DFT results

In3BN4 [#215]; DFT-HSE06; Voigt-Reuss-Hill Poisson ratio ν_VRH 0.291; longitudinal sound velocity vl (polycrystalline) 6.605 km/s; vt (polycrystal) 3.587 km/s; θD from elastic constants 515.1 K
Sn3C [#164]; HSE12s; calculated energy band gap 0.00 eV
Sc5FeSe6 [#162], lattice parameters set to Sc5FeTe6 values; DFT-PBEsol; density of states N(E) averaged over approximately EF ± 0.4 eV 0.926 states/eV per atom; spin polarization near the Fermi level -23.10 %; largest single-site spin moment (m_max) 3.036 Bohr magnetons
ordered Cs0.5Li0.5Cl [#129]; MACE-MPA-0+D3(BJ) (machine-learned potential); formation enthalpy -2.12 eV atom⁻¹